Pca2₁ Hf$_{0.5}$Zr$_{0.5}$O$_{2}$ with 6.25% La on cation sites, compensated by vacancies on 1.56% of O sites ((001) film, -1% epitaxial strain, one Hf$_{15}$Zr$_{15}$La$_{2}$O$_{63}$ SQS supercell) was studied in HSE06 on r2SCAN+rVV10 geometries (remark: not checked against measurements), where its calculated energy band gap (counting any defect levels) equals 5.06 eV.

rutile TiO2 ((100) film at +1% biaxial strain, space group C2/m) was studied in HSE06 on r2SCAN+rVV10 geometries (remark: not checked against measurements; its symmetry isn't settled), where its calculated energy band gap equals 3.40 eV.